When the (001) surface of IrO2 (P42/mnm) (4.7 Å film) is calculated with DFT (PBE) (remark: doubtful: it includes the strain energy of another functional's geometry), the surface energy is 2.6 J/m².

When a film with its surfaces parallel to the (110) planes of YScInN3 (roughly 10 angstroms thick) is calculated with hybrid DFT (HSE06), the ionization potential is 4.3 eV.

When AuCuCd2Pb2 (F222, orthorhombic) is calculated with revPBE+D3(BJ) (remark: doubtful), the density of states within about 0.2 eV of the Fermi level is 0.347 states/eV per atom.

When a neutral missing indium atom in CuPt-ordered In0.5Ga0.5Sb (28-atom cell, μi = μi(pure element)) is calculated with DFT (PBEsol) (remark: doubtful: it includes the strain energy of another functional's geometry), the formation energy is 2.5 eV.

When the (110) surface of Mn2Fe2Co (C2/m) (11.1 Å film) is calculated with WC, the net magnetic moment is 1.8 μB per atom.

When the GeSiN2O (010) surface (Cm, monoclinic) (thickness t = 4.5 Å) is calculated with r2SCAN+rVV10, the surface energy is 2.4 J/m².

When CaLa3In4 (I4mm, tetragonal) is calculated with PET-OMat-S (machine-learned potential), the shear modulus (Hill average) is 22.33 GPa, the Young's modulus (Hill average) is 57.14 GPa, the highest zone-centre vibration of the computed cell is 158.9 cm⁻¹, the energy of mixing from CaIn and LaIn in the I4/mmm structure is -7.505 meV/atom, the Poisson's ratio (Hill average) is 0.279 and the longitudinal speed of sound in a polycrystal is 3.416 km/s.

We ran DFT (PBE) on GaAlO3 (Cm, monoclinic) and found that its lattice constant a is 12.19 Å, its lattice constant b is 3.011 Å and its lattice constant c is 5.793 Å.

When the ScAg2Al (110) surface (Fm-3m, cubic) (thickness t = 6.9 Å) is calculated with DFT (PBEsol), the mean distance to the nearest neighbour is 2.773 Å, the distance between the film's outermost nuclei is 4.809 Å and the shortest distance between two atoms is 2.735 Å.

When Al2B2N2AsP (Pmm2, orthorhombic) is calculated with PBE+D3(BJ), the volume is 15 Å³ per atom.

We ran MACE-MPA-0 (machine-learned potential) on Cs2NaLiSiO4 (P1, triclinic) and found that its transverse speed of sound in a polycrystal is 1.824 km/s and its elastic Debye temperature is 232.0 K.

We ran DFT (PBEsol) on a neutral missing antimony atom (4-fold site) in LaAgSb2 (P4/nmm, tetragonal) (32-atom simulation cell) (remark: doubtful) and found that its density of states within about 0.4 eV of the Fermi level is 0.262 states/eV per atom.

We ran DFT (PBEsol) on ThMnSe3 (Cmcm) (remark: not the ground state) and found that its formation energy is -1.2 eV per atom.

When ordered Al0.25Ga0.75N (Pm-3m, cubic) is calculated with DFT (PBEsol), the density is 6.629 g/cm³, the mean distance to the nearest neighbour is 2.091 Å, the lattice constant a is 4.183 Å, the mean distance from Al to its 6 nearest neighbours is 2.091 Å and the mean distance from Ga to its 6 nearest neighbours is 2.091 Å.

When the (010) surface of Zr2SiGe (P21/m) (3.9 Å film) is calculated with DFT (r2SCAN), the work function is 3.9 eV.

When the (11-20) surface of HfOTe (P3m1) (5.3 Å film) is calculated with DFT (r2SCAN) (remark: doubtful: it includes the strain energy of another functional's geometry), the surface energy is 0.5 J/m².

We ran DFT (PBE) on Ti3B2Si (P63/mmc) and found that its lattice constant a is 3.148 Å and its lattice constant c is 18.40 Å.

We ran DFT-LDA on a neutral missing tungsten atom in a sheet of NbWS3Se (36-atom simulation cell) (remark: doubtful) and found that its work function is 6.0 eV.

When ScGaO3 (C2/m, monoclinic) is calculated with DFT (PBE) (remark: doubtful: it includes the strain energy of another functional's geometry), the formation energy is -2.7 eV per atom.

When a neutral indium-on-gold antisite (next to 3 Ag, 6 Au and 2 In) in Au3AgIn (P3m1, trigonal) (30-atom cell, μi = μi(pure element)) is calculated with DFT (r2SCAN), the formation energy is -0.1 eV.

We ran DFT (PBE) on the zinc-blende Si0.5Ge0.5 (110) surface (F-43m, cubic) (film thickness: 5.9 Å, termination: H) and found that its surface energy relative to the bulk and H2 molecules is 0.229 J/m².

When a substitutional iron atom in bcc chromium (substitution level 1/32) is calculated with DFT (PBE) (remark: doubtful), the substitution energy is 0.4 eV.

When CuAgAl2S4 (I-4, tetragonal) is calculated with hybrid DFT (HSE06), the calculated band gap is 2.9 eV.

We ran DFT (PBE) on the YInAl2N4 (11-20) surface (R3m, rhombohedral) (thickness t = 6.3 Å) and found that its calculated band gap is 0.6 eV.

When the indium bismuthide (100) surface (P4/nmm, tetragonal) (thickness t = 14.7 Å) is calculated with RPBE, the surface energy is 0.3 J/m².

When a platinum substitutional on nickel in RuNi (R-3m, rhombohedral) (6.25% platinum-substituted, -0.8% equibiaxial strain in (0001) ∥ cubic {111}) is calculated with DFT-LDA, the lattice constant a is 2.549 Å, the lattice constant c is 12.53 Å, the mean distance from the doped site to its 12 nearest neighbours is 2.595 Å and the change in volume per atom is 0.972 %.

We ran PBE+D3(BJ) on the (010) surface of GaAl3As3Sb (Cm) (4.1 Å film) and found that its ionization potential is 5.5 eV.

When scandium aluminate (R3c, rhombohedral) is calculated with DFT (PBEsol), the elastic Debye temperature is 779.8 K.

We ran DFT (r2SCAN) on a silver substitutional on nickel (site 2 of 2) in CoNi4Si10 (Immm, orthorhombic) (substitution level 1/8) and found that its density of states within about 0.4 eV of the Fermi level is 0.233 states/eV per atom.

We ran rev-vdW-DF2 on a two-dimensional structure of Fe2AsCl (P4mm, tetragonal) (1-layer slab) and found that its net magnetic moment is 1.2 μB per atom.

When the (11-20) surface of PtNi2CuAl6 (P3m1) (6.1 Å film) is calculated with DFT (r2SCAN) (remark: doubtful), the density of states within about 0.2 eV of the Fermi level is 0.406 states/eV per atom.

We ran DFT (r2SCAN) on a phosphorus substitutional on silicon (site 4 of 6) in ordered Ge0.4Si0.6 (Cm, monoclinic) (substitution level 1/18) and found that its substitution energy is 0.5 eV.